ZrGeO4 in I41/a, neutral O vacancy (VO), pure-element reservoirs, 24-atom supercell by TPSS (remark: doubtful: it includes the strain energy of another functional's geometry) -> ΔEf 3.91 eV
MgCdZnO3 in Cm, neutral H interstitial defect (H_i), pure-element reservoirs, 36-atom supercell by DFT (PBEsol) -> ΔEf 0.48 eV
cubic KTaO3, neutral O vacancy (VO), pure-element reservoirs, 35-atom supercell by DFT (PBEsol) -> ΔEf 6.01 eV
GeSi7 in P-4m2, neutral Ge self-interstitial (Ge_i), in-plane strain: -3% biaxial, plane: (001), cell size: 32 atoms, μ_Si at the Si-rich limit by SevenNet-l3i5 (machine-learned potential) -> ΔEf 3.39 eV
Ta2W in P4/mmm, neutral W antisite on the Ta site (WTa) (next to 8 Ta), 24-site supercell, μ_W at the W-rich limit by MACE-MPA-0 (machine-learned potential) -> ΔEf -0.28 eV
BP in P-6m2, neutral B self-interstitial (B_i), 36-site supercell, μ_P at the P-rich limit by rev-vdW-DF2 -> ΔEf 2.34 eV
In5AlN6 in P3m1, neutral In vacancy (site 2 of 5), 36-atom cell, from the pure elements by PET-OMat-S (machine-learned potential) -> ΔEf 5.91 eV
LiGaMo2O8 in P-1, neutral O vacancy (VO) (site 4 of 8), pure-element reservoirs, 24-atom supercell by optB86b-vdW (remark: doubtful: it includes the strain energy of another functional's geometry) -> ΔEf 4.53 eV
Hf2Si in I4/mcm, neutral Si vacancy (VSi), 24-site supercell, μ_Si at the Si-rich limit by DFT-LDA -> ΔEf 3.87 eV
ZrSnTe4, neutral Sn vacancy in a sheet, 36-atom cell, from the pure elements by DFT (PBEsol) (remark: doubtful: it includes the strain energy of another functional's geometry) -> ΔEf 1.88 eV
TaWMoRu in F-43m, neutral Ru antisite on the Mo site (RuMo), pure-element reservoirs, 32-atom supercell by DFT (PBEsol) (remark: doubtful) -> ΔEf 0.37 eV
InGaAl2N4 in I-4, neutral Ga antisite on the In site (GaIn), pure-element reservoirs, 32-atom supercell by PET-OMat-S (machine-learned potential) -> ΔEf -1.09 eV